Computed values

## Sr2UCu2S5 (space group C2/m, monoclinic)
optPBE-vdW results
largest spin moment on one atom: 1.987 μB

## CdSn3Te4(110) surface (space group P4/mmm, tetragonal), 6.2 Å film
r²SCAN results
ionization potential: 4.15 eV

## Au6Si (space group R-3)
GGA-PBEsol results
volume: 16.8 Å³ per atom

## Mg2Pd3Zn (space group P4/mmm, tetragonal)
DFT-LDA results
density of states within about 0.2 eV of the Fermi level: 0.287 states/eV per atom

## Heusler NbNi2Sn(110) surface, 6.5 Å film
HSE results
density of states within about 0.2 eV of the Fermi level: 0.675 states/eV per atom

## Ca2Cu4ZnGe3 (space group P-4m2, tetragonal), aluminum incorporated on the zinc sublattice, 1 in 4
r2SCAN+D3(BJ) results
density of states within about 0.4 eV of the Fermi level: 0.364 states/eV per atom

## Mg3PtAu2 (space group P4/mmm, tetragonal)
r2SCAN+SOC results
remark: doubtful: it includes the strain energy of another functional's geometry
energy of formation: -0.69 eV per atom

## AcZn2PN4 (space group I-42m, tetragonal), neutral interstitial helium atom, 32-atom cell, from the pure elements
GGA-PBEsol results
defect formation energy: 1.95 eV

## Pt2PdIn4, film, in (10-11) orientation,, about 7 Å thick (on the ordered crystal's own axes), with Mg for the outermost In
HSE results
work function: 3.67 eV

## TlTaF6 (space group R-3m, rhombohedral)
GGA-PBEsol results
mean electron mass: 1.69 electron masses

## Cs2VCl4Br2 (space group I4/mmm, tetragonal), barium incorporated on the cesium sublattice, 1 in 8
optB86b-vdW results
density of states within about 0.4 eV of the Fermi level: 0.449 states/eV per atom
spin polarisation near the Fermi level: 99.75 %
net spin moment of the cell: 5 μB
largest spin moment on one atom: 1.248 μB

## MnAlB(010) surface (space group C2/m, monoclinic), 4.4 Å film
GGA-PBEsol results
net moment: 0.51 μB per atom

## TiRhCu(110) surface (space group I4mm, tetragonal), 8.9 Å film
PET-OMat-S (machine-learned potential) results
surface energy: 1.69 J/m²

## tetragonal iron disilicide, manganese incorporated on the silicon sublattice, 1 in 16
r²SCAN results
substitution energy: 0.30 eV

## GaB4As3PSb (space group P1)
PET-OMAD-S (machine-learned potential) results
longitudinal speed of sound in a polycrystal: 6.561 km/s
transverse speed of sound in a polycrystal: 3.981 km/s
elastic Debye temperature: 526.1 K

## ScFe4Ga4Al4 (space group I4/mmm, tetragonal), neutral vacancy on the iron sublattice, 26-atom cell
HISS results
density of states within about 0.4 eV of the Fermi level: 0.262 states/eV per atom
spin polarisation near the Fermi level: -21.43 %
net spin moment of the cell: 16.34 μB
largest spin moment on one atom: 2.709 μB

## TaV2Ir3Rh3Co3 (space group P-1, triclinic)
BLYP results
volume: 13.9 Å³ per atom

## SrYZn2Ga2(11-20) surface (space group P-3m1, trigonal), 8.9 Å film
r²SCAN results
surface energy: 1.21 J/m²

## CuBSe2 (space group C2/m), I substituting for Se (3-fold site), 1 in 16
PET-OMAD-S (machine-learned potential) results
substitution energy: 0.24 eV

## B8 barium monoxide, gadolinium incorporated on the barium sublattice, 1 in 18
GGA-PBEsol results
lattice constant a: 3.727 Å
lattice constant c: 6.493 Å
mean distance from the doped site to its 6 nearest neighbours: 2.385 Å
change in volume per atom: -1.708 %

## Fe6CoPd (space group R-3m, rhombohedral), manganese incorporated on the iron sublattice (next to 1 Co, 10 Fe and 3 Pd), 1 in 24
PET-OMat-S (machine-learned potential) results
substitution energy: 0.09 eV

## Ba2P(001) surface (space group Fd-3m, cubic), 9.8 Å film
PBEsol+D3(BJ)-ATM results
surface energy: 0.46 J/m²

## KSbP2O8 (space group R-3), N substituting for O (4-fold site), 1 in 32
r²SCAN results
net spin moment of the cell: 1 μB
largest spin moment on one atom: 0.567 μB

## WMoC(10-10) surface (space group P-3m1, trigonal), 10.5 Å film
v2-sregTM results
work function: 3.93 eV